Simulation summary

Formula  Space group  System  Method  ΔR between polarizations at 532 nm [points]
Rb₃Cl₂  R3̄m  wavelength: 532, thickness: 10  DFT (r2SCAN)  84